With HSE06, we obtain for a (11-20) film of Cs3K2AuAs2 (about 9 Å thick (on the ordered crystal's own axes)) an ionization energy of 2.4 eV.
Calculations on the (001) surface of rock-salt AgCl [Fm-3m] (10.9 Å film) with LDA yield an ionization energy of 5.9 eV. Experiment gives AgCl (Fm-3m) an ionisation energy of 7.55 eV (UPS).
With r2SCAN+rVV10, we obtain for the ZnCu2O3 (1 0 0) surface [#59] (3.9 Å thick layer) an ionization energy of 5.6 eV.
Calculations on the NbNa3Se4 (0 0 1) surface [#217] (7.4 Å thick layer) with TASK yield an ionization energy of 6.4 eV.
Calculations on a (101) film of PtTe (about 14 Å thick, with Se for the outermost Te) with HSE06 yield an ionization energy of 5.5 eV.
With HSE06, we obtain for a thin (110)-oriented layer of Ga2NP (thickness t ≈ 9 Å (ordered-cell indices)) an ionization energy of 5.8 eV.
Calculations on a two-dimensional structure of GeP with N12 yield an ionization energy of 5.6 eV.
Calculations on the ZnCdMg2O4 (1 0 0) surface [#121] (11.8 Å thick layer) with PBEsol yield an ionization energy of 6.1 eV.
With HSE06, we obtain for the Zn2HgTe3 (0 1 0) surface [#9] (6.6 Å thick layer) an ionization energy of 5.6 eV.
With PBEsol+U, we obtain for the PuCaO4 (11-20) surface [#166] (5.8 Å thick layer) an ionization energy of 5.0 eV.
Calculations on a two-dimensional structure of ZnSnSSe [#156] (layer count 3) with HSE06 (remark: doubtful) yield an ionization energy of 5.0 eV.
Calculations on the Ca3N2 (11-20) surface [#164] (11.5 Å thick layer) with HSEsol yield an ionization energy of 3.3 eV.